First-principles data

| Crystal | Case | Theory | Remark | Result |
|---|---|---|---|---|
| the gas-phase dissociative ionization e⁻ + MgCp(NHMe) → MgCp⁺ + NHMe + 2 e⁻ | - | B2GP-PLYP-D3(BJ)//ωB97X-D3(BJ) | not checked against measurements | thermochemical threshold E_th(0 K) 9.71 eV |
| amorphous InGaZnO4 (cooled at 3 K/ps) | Ga atom (with a share of the trapped electrons; neighbours O at 1.93, 2.02, 2.04 and 2.09 Å; nearest metal In at 2.76 Å; 3.01 Å from the defect) at interstitial H (charge -1; as a hydroxyl; nearest metals Zn at 2.3 Å, Zn at 2.5 Å, In at 2.6 Å, In at 2.6 Å and Ga at 3.0 Å) | r²SCAN | a learned potential made the glass; it may ionize in a larger cell; metals trap two of the electrons, and in HSE06 such forms are almost never as stable as charge +1 | n_s(defect) − n_s(no defect) within the same atom's sphere 0.06 |
| adsorbed HfCl₄ on the hydroxylated (1̄11) surface of monoclinic ZrO₂, with 4.5 bridging OH groups per nm² | coverage 0.75 per nm², intact | RPA@PBEsol//r2SCAN+rVV10 | not checked against measurements; a bond of the surface opens | adsorption energy, defined as E(adsorbate/surface) − E(surface) − E(free adsorbate) -3.26 eV |
| lone Co adatom on the Mn-alloyed Cu(100) surface, with Mn in 25% of top-layer sites | - | transition-state theory on PBEsol | not checked against measurements; a lower route may have been missed; the added element's arrangement is assumed | jump rate per path along the easiest diffusion direction at 25 °C 0.029 s⁻¹; jump rate per path along the easiest diffusion direction at 100 °C 21 s⁻¹; jump rate per path along the easiest diffusion direction at 250 °C 37000 s⁻¹; jump rate per path along the easiest diffusion direction at 400 °C 2.3e+06 s⁻¹ |
| corundum (Al₂O₃) | aluminum-site tungsten (WAl), charge +3, no free-carrier scattering, 1e20 defects/cm³ | HSE06 (partly with r2SCAN force constants) + T-matrix and Boltzmann transport | the same calculation in r2SCAN missed its lab check on dopants that give free carriers; the defect's scattering is probably a little low | defect contribution to the mean phonon scattering rate at 2 THz 8.1 ns⁻¹; defect contribution to the mean phonon scattering rate at 3 THz 260 ns⁻¹; defect contribution to the mean phonon scattering rate at 4 THz 400 ns⁻¹; defect contribution to the mean phonon scattering rate at 6 THz 170 ns⁻¹; defect contribution to the mean phonon scattering rate at 8 THz 210 ns⁻¹; defect contribution to the mean phonon scattering rate at 12 THz 210 ns⁻¹ |
| a-Ga-Zn-O (cation ratio Ga:Zn = 2:1) | Zn atom (neighbours O at 1.96, 1.99, 2.08 and 2.32 Å; nearest metal Ga at 2.78 Å; 1.64 Å from the defect) at an O vacancy (charge +1; the missing O was bonded to 2 Ga and 1 Zn; nearest metals Zn at 1.6 Å, Ga at 1.7 Å, Ga at 2.7 Å, Ga at 3.2 Å and Ga at 3.5 Å) | r²SCAN | not checked against measurements; a learned potential made the glass; the isotropic part lacks core polarization; this form is never the stable one in HSE06 | isotropic HFCC of ⁶⁷Zn 127 MHz; smallest-magnitude principal value of the ⁶⁷Zn hyperfine tensor 118 MHz; intermediate-magnitude principal value of the ⁶⁷Zn hyperfine tensor 119 MHz; largest-magnitude principal value of the ⁶⁷Zn hyperfine tensor 143 MHz |
| W(110) (clean surface) | NH3 adsorbed on a full inhibitor layer of aniline (bound by aniline → C6H6N* + ½ H2; 2.0 per nm²), 1.48 nm² cell, gas at 10 Pa | transition-state theory on rev-vdW-DF2//r2SCAN+rVV10 | r2SCAN+rVV10 missed its lab check on layers' densities and losses; the reference surface relaxed to a lower form | log10 of the equilibrium fractional coverage by the intact molecule at 250 °C, ignoring reactions -6.2 |
| Mo(110) (one adatom) | reaction Mo* + Hacac(g) → Mo(acac)(g) + 0.5 H2(g) at the added Mo atom (originally bonded to 4 Mo), 1.75 nm² cell | r2SCAN+rVV10 | not checked against measurements; another spin state is close in energy | total reaction energy per atom removed 3.81 eV |